{"formula": "MnRuSn4", "sg": "I4/mcm", "xc": "r2SCAN", "quadrupole coupling size (Ru) [MHz]": 7.24, "highest NQR line (Ru) [MHz]": 2.17, "field gradient Vzz (Sn) [×10²¹ V/m²]": -9.51, "field gradient's asymmetry (Sn)": 0.71}
{"formula": "Ga5Cu6Sc3", "sg": "Immm", "xc": "r2SCAN", "unscreened plasma energy of free electrons [eV]": 4.26, "least unscreened plasma energy over polarisations [eV]": 3.25, "lowest plasmon [eV]": 14.36, "plasmonic quality −ε1/ε2 at 633 nm": 0.47, "sunlight absorbed by an opaque piece [%]": 38, "daylight through a 10 nm film [%]": 33}
{"formula": "CsTaH2Cl8", "sg": "P-1", "xc": "r2SCAN+rVV10", "hole mass (at 6° from b) [m_e]": 3.1, "hole mass (at 11° from the normal to the bc plane) [m_e]": 7.8, "hole mass (at 11° from c) [m_e]": 12}
{"formula": "MnPd9Ga2", "sg": "P4/mmm", "xc": "r2SCAN", "net magnetic moment [μB per atom]": 0.00}
{"formula": "Mo2NbTe2Se4", "sg": "P3m1", "xc": "r2SCAN+rVV10", "states at Fermi level with spin-orbit coupling [per eV per atom]": 0.23}
{"formula": "Ga12TiY3", "sg": "P4/mmm", "xc": "r2SCAN", "interband ε2 (0.5 eV)": 117, "interband ε2 (0.75 eV)": 48, "interband ε2 (1 eV)": 30, "interband ε2 (1.25 eV)": 29, "interband ε2 (1.5 eV)": 36, "interband ε2 (2 eV)": 30}
{"formula": "ZnAu4Sc2La", "sg": "R-3m", "xc": "r2SCAN", "permittivity at 633 nm (ε1)": -7.5, "permittivity at 633 nm (ε2)": 10}
{"formula": "Sc3MgC", "sg": "Pm-3m", "xc": "r2SCAN", "mean Bader charge (Sc) [e]": 1.33, "mean Bader charge (Mg) [e]": -1.46, "mean Bader charge (C) [e]": -2.53}